Calculated properties

hexagonal Ag3Al2Au3 [P-62m], neutral oxygen interstitial defect, 24-atom cell; SOGGA; density of states within about 0.4 eV of the Fermi level: 0.209 states/eV per atom
orthorhombic Al2Cu3Zn [Imma], neutral copper vacancy (14-fold site), 24-atom cell; r2SCAN; density of states within about 0.4 eV of the Fermi level: 0.180 states/eV per atom
tetragonal AgPtZr4 [P4/mmm], neutral platinum on the silver site, 24-atom cell; HSE06; density of states within about 0.4 eV of the Fermi level: 0.492 states/eV per atom
Pd2Si [P31m], Ga substituting for Si (site 2 of 2), 1 in 9; HSE06; density of states within about 0.4 eV of the Fermi level: 0.202 states/eV per atom
rhombohedral BiMgO6Rh2 [R3], neutral oxygen vacancy (3-fold site), 40-atom cell; LDA (remark: doubtful: the average over energy may be far from the value at the Fermi level itself, and can even change the other way); density of states within about 0.4 eV of the Fermi level: 0.349 states/eV per atom
rhombohedral Hf3Mo2N6Nb [R3]; r2SCAN; density of states within about 0.4 eV of the Fermi level: 0.271 states/eV per atom
cubic Ba4Nb3O12Sc [Im-3m], neutral interstitial oxygen, 40-atom cell; PBEsol; density of states within about 0.4 eV of the Fermi level: 0.170 states/eV per atom
trigonal HfPt4Se9Te [P3m1], neutral tellurium on the selenium site (site 4 of 9), 45-atom cell; rev-vdW-DF2; density of states within about 0.4 eV of the Fermi level: 0.253 states/eV per atom